Calculated properties

Crystal  Case  Theory  Remark  Activation barrier with respect to the separately adsorbed reactants [eV]
reaction Ir(MeCp)(cod)* + O* → Ir(cyclo[CH2CH2CHCHCH2CHCHCH])(MeCp)* + OH* on Ir(100)  cod: 1,5-cyclooctadiene  rev-vdW-DF2  this method missed its lab check  1.03